At the PET-OMat-S+D3(BJ) (machine-learned potential) level, ordered Hf0.5Zr0.5Cl2 (No. 6) shows a maximum phonon frequency at Γ (simulation cell) of 325.4 cm-1 and a mixing energy relative to ZrCl2 and HfCl2 in the R3m structure of 0.258 meV/atom.
At the HSE06 hybrid DFT level, Sr4SeTe2S (Cmmm) shows a maximum phonon frequency at Γ (simulation cell) of 174.7 cm-1 and a mixing energy relative to Sr4SeTe3 and Sr4SeS3 in the Cmmm structure of 57.36 meV/atom.
At the HSE06 hybrid DFT level, KRb3Zn2Se4 (Cm) shows a maximum phonon frequency at Γ (simulation cell) of 216.7 cm-1 and a mixing energy relative to K2ZnSe2 and Rb2ZnSe2 in the Ibam structure of 2.453 meV/atom.
According to HSE06 hybrid DFT, MnO (manganese monoxide) (No. 160) (at the lattice parameters of CoO) has a maximum phonon frequency at Γ (simulation cell) of 590.1 cm-1 and a largest atomic spin magnetic moment of 4.062 μ_B. When unstrained MnO (Fm-3m) is measured, the ordered moment is 4.79 μB (for Mn).
At the PET-OMat-S (machine-learned potential) level, C1 Ga1 Mn3 (No. 221) shows a maximum phonon frequency at Γ (simulation cell) of 710.9 cm-1.
At the HSE06 hybrid DFT level, Ba2 Mg2 S1 Se3 (No. 25) shows a maximum phonon frequency at Γ (simulation cell) of 308.2 cm-1 and a mixing energy relative to BaMgS2 and BaMgSe2 in the Pmmn structure of -8.150 meV/atom.
According to HSE06 hybrid DFT, Br1 Cl1 I2 K1 Rb1 (No. 1) has a maximum phonon frequency at Γ (simulation cell) of 195.4 cm-1 and a mixing energy relative to Rb2I2BrCl and K2I2BrCl in the Cm structure of 2.870 meV/atom.
According to r2SCAN meta-GGA, RbCl (rubidium chloride) (No. 194) has a maximum phonon frequency at Γ (simulation cell) of 146.8 cm-1.
At the r2SCAN meta-GGA level, InGaSSe2 (Cc) shows a maximum phonon frequency at Γ (simulation cell) of 380.7 cm-1 and a mixing energy relative to Ga2SSe2 and In2SSe2 in the Imm2 structure of -2.061 meV/atom.
At the vdW-DF-cx level, TlInCl4Br2 (P1) shows a maximum phonon frequency at Γ (simulation cell) of 250.9 cm-1 and a mixing energy relative to TlCl2Br and InCl2Br in the Cm structure of 0.069 meV/atom.
At the SevenNet-l3i5 (machine-learned potential) level, Li3SO4F (P-43m) shows a maximum phonon frequency at Γ (simulation cell) of 1065 cm-1.
According to HSE06 hybrid DFT, Au3 Br6 Cs2 K1 (No. 12) has a maximum phonon frequency at Γ (simulation cell) of 246.5 cm-1 and a mixing energy relative to KAuBr2 and CsAuBr2 in the R-3m structure of 1.226 meV/atom.
At the r2SCAN meta-GGA level, ordered Mg0.5Cd0.5F2 (No. 109) shows a maximum phonon frequency at Γ (simulation cell) of 520.3 cm-1 and a mixing energy relative to MgF2 and CdF2 in the P42/mnm structure of 27.32 meV/atom.
According to DFT (PBEsol), Mg3 O8 Si2 Zn1 (No. 8) has a maximum phonon frequency at Γ (simulation cell) of 855.2 cm-1.
According to HSE06 hybrid DFT, K2PbF6 (P-3m1) has a maximum phonon frequency at Γ (simulation cell) of 531.6 cm-1.
According to HSE06+D3, F1 Ir1 Se1 (No. 160) has a maximum phonon frequency at Γ (simulation cell) of 336.5 cm-1.
According to DFT (PBEsol), Na2HOCl (P21/m) has a maximum phonon frequency at Γ (simulation cell) of 3625 cm-1.
At the r2SCAN+D3(BJ) level, C2 F6 O6 S1 Se1 Zn1 (No. 146) shows a maximum phonon frequency at Γ (simulation cell) of 1215 cm-1 and a mixing energy relative to ZnS2C2O6F6 and ZnSe2C2O6F6 in the R-3 structure of 1.249 meV/atom.
At the SevenNet-l3i5 (machine-learned potential) level, Hg1 Mg1 Se1 Te1 (No. 8) (at the lattice parameters of MnHgSeTe) (remark: doubtful) shows a maximum phonon frequency at Γ (simulation cell) of 259.2 cm-1.
According to DFT (PBEsol), KHO (P21) has a maximum phonon frequency at Γ (simulation cell) of 3279 cm-1.
At the DFT (PBEsol) level, H2 La2 S1 Se1 Te2 (No. 6) shows a maximum phonon frequency at Γ (simulation cell) of 2213 cm-1.
At the PET-OMat-S (machine-learned potential) level, NiO (nickel monoxide) (No. 166) (-1% uniaxial strain parallel to [1-100]) shows a maximum phonon frequency at Γ (simulation cell) of 527.2 cm-1, a ΔE vs. the undeformed cell of 0.681 meV/atom and a σ_uniaxial (tensile > 0) of -2.270 GPa.
According to PET-OMAD-S (machine-learned potential), Be1 Ca2 N2 (No. 139) has a maximum phonon frequency at Γ (simulation cell) of 1215 cm-1.
According to PET-MAD-S 1.6+D3(BJ) (machine-learned potential), ordered Zr0.5Ti0.5F2 (No. 6) has a maximum phonon frequency at Γ (simulation cell) of 532.8 cm-1 and a mixing energy relative to TiF2 and ZrF2 in the R3m structure of 20.98 meV/atom.
At the r2SCAN+D3(BJ) level, Br3 Cl3 Na2 Th1 (No. 157) shows a maximum phonon frequency at Γ (simulation cell) of 267.6 cm-1 and a mixing energy relative to Na2ThBr6 and Na2ThCl6 in the P-31m structure of 0.933 meV/atom.
At the HSE06 hybrid DFT level, Ga2 Se1 Te2 (No. 109) shows a maximum phonon frequency at Γ (simulation cell) of 279.2 cm-1.
According to PET-OMat-S (machine-learned potential), Au3Pd (Fmmm) has a maximum phonon frequency at Γ (simulation cell) of 161.9 cm-1.
According to DFT (PBEsol), Hf3 O8 Si1 (No. 121) has a maximum phonon frequency at Γ (simulation cell) of 833.5 cm-1.
At the rVV10 level, CoRhO4 (P2/m) (remark: doubtful) shows a maximum phonon frequency at Γ (simulation cell) of 550.3 cm-1.
According to HSE06 hybrid DFT, Cs2 S1 Sb2 Se3 (No. 1) has a maximum phonon frequency at Γ (simulation cell) of 334.4 cm-1.
At the r2SCAN meta-GGA level, RbCdSbBr6 (P312) shows a maximum phonon frequency at Γ (simulation cell) of 175.0 cm-1.
At the r2SCAN meta-GGA level, Co1 Si1 Ta1 (No. 216) shows a maximum phonon frequency at Γ (simulation cell) of 376.4 cm-1.